According to PBEsol, orthorhombic LuScNi2Ga4 (Amm2) has a K_0 of 117 GPa.

At the PBEsol level, monoclinic HfMoO5 (C2/c) (remark: doubtful: it relaxed to a cell whose proportions differ from the given one's by over 8%) shows a cell volume per atom of 17 Å^3/atom.

At the ωB97X level, the point defect N_O (next to 3 Sc) in orthorhombic BaSc2O4 (Cmcm) (1 in 24) shows a calculated largest energy gap near the Fermi level of 7.799 eV, a calculated HOMO-LUMO gap of 7.799 eV, a total spin magnetic moment of the cell of 1 μ_B and a largest single-site spin moment (m_max) of 0.577 μ_B.

According to r²SCAN+rVV10, the point defect Cd_In (site 2 of 2) in rhombohedral KYIn2Cl6 (R3) (1 in 6) (remark: doubtful: it relaxed to a cell whose proportions differ from the given one's by over 8%) has a total spin magnetic moment of the cell of 1 μ_B and a largest single-site spin moment (m_max) of 0.471 μ_B.

At the PET-OMat-S (machine-learned potential) level, orthorhombic Mg3PdCu (Cmcm) shows a K_0 of 61 GPa.

At the HSE06 level, the (001) facet of tetragonal CaMgGe (P4/nmm) (14.6 Å film) shows a calculated E_gap of 0.6 eV.

According to TM, orthorhombic HfZrTi2Al3 (Amm2) has an average DOS within approximately ±0.4 eV of the Fermi level of 0.635 states/eV per atom.

At the r²SCAN level, trigonal Zr3NbGa2C2 (P3m1) shows a cell volume per atom of 16 Å^3/atom.